Simulation summary

C5 Nb2 Si2 Ti1 in R3m (on the lattice of HfNb2Si2C5) was studied in HSE, where its N(E) within ~0.2 eV of EF equals 0.284 states/eV per atom.
Ba2CuAuO4 in P4/mmm (-3% biaxial strain in the (100) plane) was studied in DFT-LDA, where its N(E) within ~0.2 eV of EF equals 0.731 states/eV per atom and its largest single-site spin moment (m_max) equals 0.001 Bohr magnetons.
Within vdW-DF2, Ag1 Cu1 Pd1 Sn1 in I-4m2 is found to have a N(E) within ~0.2 eV of EF of 0.423 states/eV per atom, a Fermi velocity averaged over the Fermi surface of 7.792 10⁵ m/s, a Drude ħω_p (rms average over x, y and z) of 6.300 eV, an in-plane Drude plasma frequency of 6.207 eV, a ħω_p,c of 6.481 eV and a direction-averaged ρλ of 10.48 10⁻¹⁶ Ω m².
Within GGA-PBEsol, Ce1 Cu1 Ge1 in P6_3/mmc (remark: doubtful) is found to have a N(E) within ~0.2 eV of EF of 2.420 states/eV per atom.
Si6 Ta2 W1 in C222 was studied in optB88-vdW, where its N(E) within ~0.2 eV of EF equals 0.270 states/eV per atom.
Within DFT-LDA, AlB2-type MgB2 in P6/mmm (+3% shear strain between [1-100] and [11-20]) is found to have a N(E) within ~0.2 eV of EF of 0.234 states/eV per atom and a Fermi velocity averaged over the Fermi surface of 8.337 10⁵ m/s.
Ge1 Ni6 Si2 in P-6 was studied in rSCAN (remark: doubtful: it relaxed to a cell whose proportions differ from the given one's by over 8%), where its N(E) within ~0.2 eV of EF equals 0.260 states/eV per atom.
Ga1 Ru1 Sr2 in R3m (at 3 GPa) was studied in HSEsol, where its N(E) within ~0.2 eV of EF equals 0.691 states/eV per atom and its Fermi velocity averaged over the Fermi surface equals 4.278 10⁵ m/s.
Within r²SCAN, Ag2 Ge2 La1 Sr1 in P-3m1 is found to have a N(E) within ~0.2 eV of EF of 0.558 states/eV per atom.
Ba2 O6 Ta1 Zr1 in Fm-3m (on the lattice of Ba2TiTaO6) was studied in TPSS, where its N(E) within ~0.2 eV of EF equals 0.178 states/eV per atom.
Within BEEF-vdW, Co1 O3 Sr2 in Immm (on the lattice of Ca2CoO3) is found to have a N(E) within ~0.2 eV of EF of 0.485 states/eV per atom, a spin polarisation in the vicinity of the Fermi level of -85.99 % and a largest single-site spin moment (m_max) of 0.929 Bohr magnetons.
Within GGA-PBEsol, Nb4 Zr1 in C2/m (on the lattice of TiNb4) is found to have a N(E) within ~0.2 eV of EF of 1.535 states/eV per atom.
Within WC, Ba1 La1 in P-3m1 (on the lattice of BaSr) is found to have a N(E) within ~0.2 eV of EF of 1.909 states/eV per atom.
Ca2 Cu3 Pt1 in R-3m was studied in HSE, where its N(E) within ~0.2 eV of EF equals 0.318 states/eV per atom.
L1₂-ordered Pd3Ag (-2.25% biaxial strain in the (001) plane, other dimensions held) was studied in DFT-LDA, where its N(E) within ~0.2 eV of EF equals 1.011 states/eV per atom.
Sb1 Y1 Zn5 in P4/mmm was studied in v2-sregTM, where its N(E) within ~0.2 eV of EF equals 0.455 states/eV per atom.
Mo2 Pt1 W1 in Ama2 was studied in r²SCAN, where its N(E) within ~0.2 eV of EF equals 0.898 states/eV per atom.
Within r²SCAN, Pd3 Pt1 Sn4 in Pm is found to have a N(E) within ~0.2 eV of EF of 0.244 states/eV per atom.
Al1 Ni1 in R-3m was studied in GGA-PBEsol, where its N(E) within ~0.2 eV of EF equals 0.401 states/eV per atom and its Fermi velocity averaged over the Fermi surface equals 6.284 10⁵ m/s.
Within HSE, C1 Si3 in Imm2 (-4.5% biaxial strain in the (001) plane, other dimensions held) is found to have a N(E) within ~0.2 eV of EF of 0.127 states/eV per atom, a strain energy per atom of 57.51 meV atom⁻¹ and an average in-plane stress (tensile positive) of -13.81 GPa.
Within r²SCAN, Cr1 N1 Y2 in R-3m (+3% biaxial strain in the (0001) plane, other dimensions held) is found to have a N(E) within ~0.2 eV of EF of 0.487 states/eV per atom, a Fermi velocity averaged over the Fermi surface of 3.255 10⁵ m/s, a spin polarisation in the vicinity of the Fermi level of 14.74 %, a largest single-site spin moment (m_max) of 4.242 Bohr magnetons, a strain energy per atom of 21.16 meV atom⁻¹ and an average in-plane stress (tensile positive) of 5.207 GPa.
ordered Sr0.5Ca0.5IrSi in P4mm was studied in HSE, where its N(E) within ~0.2 eV of EF equals 0.418 states/eV per atom, its modulus of rigidity (Hill average) equals 45.88 GPa, its E_VRH equals 105.9 GPa, its elastic stiffness constant C11 equals 200.4 GPa, its elastic stiffness constant C12 equals 63.37 GPa and its elastic stiffness constant C13 equals 23.79 GPa.
Sb2 Sc3 Se1 in Immm was studied in HSEsol, where its N(E) within ~0.2 eV of EF equals 0.280 states/eV per atom.
Mo1 V5 in P-3m1 (+1.2% biaxial strain in the (0001) plane) was studied in HISS (remark: doubtful: it relaxed to a cell whose proportions differ from the given one's by over 8%), where its N(E) within ~0.2 eV of EF equals 0.880 states/eV per atom, its strain energy per atom equals 1.420 meV atom⁻¹ and its average in-plane stress (tensile positive) equals 1.623 GPa.
Within r²SCAN, CaCu2GaSi in I4mm is found to have a N(E) within ~0.2 eV of EF of 0.380 states/eV per atom, a Drude ħω_p (rms average over x, y and z) of 6.183 eV, an in-plane Drude plasma frequency of 5.677 eV, a ħω_p,c of 7.088 eV, a direction-averaged ρλ of 10.89 10⁻¹⁶ Ω m² and a basal-plane ρλ of 11.73 10⁻¹⁶ Ω m².
VB2 in R-3m was studied in BEEF-vdW, where its N(E) within ~0.2 eV of EF equals 0.207 states/eV per atom.
Co1 In1 Sn4 in P4/mmm was studied in HSEsol, where its N(E) within ~0.2 eV of EF equals 0.587 states/eV per atom.
Within HSE, 4H-Ag (-1.2% uniaxial strain along [11-20]) is found to have a N(E) within ~0.2 eV of EF of 0.240 states/eV per atom, a Fermi velocity averaged over the Fermi surface of 14.85 10⁵ m/s and a σ (uniaxial, tension positive) of -0.839 GPa.
Within GGA-PBEsol, Ag1 Co1 In1 Pd1 in Pmmm (+3% shear strain between [001] and [010]) (remark: doubtful: it relaxed to a cell whose proportions differ from the given one's by over 8%) is found to have a N(E) within ~0.2 eV of EF of 0.950 states/eV per atom, a Fermi velocity averaged over the Fermi surface of 1.975 10⁵ m/s, a spin polarisation in the vicinity of the Fermi level of -73.48 %, a largest single-site spin moment (m_max) of 1.208 Bohr magnetons, a strain energy per atom of 2.390 meV atom⁻¹ and a shear stress σs of 1.657 GPa.
Within HSE06+D3(BJ), Hf1 Pt2 Se3 Te3 in P3m1 is found to have a N(E) within ~0.2 eV of EF of 0.140 states/eV per atom.
V5Ag in Cmmm was studied in r2SCAN+SOC, where its N(E) within ~0.2 eV of EF equals 0.882 states/eV per atom.
Within HSE, Pt2 Rh1 Sn1 in P4/mmm is found to have a N(E) within ~0.2 eV of EF of 0.497 states/eV per atom and a Fermi velocity averaged over the Fermi surface of 3.545 10⁵ m/s.